First-principles data

Within HSE06, Sr2PtCu [P63/mmc] ((0001) biaxial strain, ε_∥ = +3%, ε_⊥ = 0) is found to have a calculated band gap of 0.00 eV.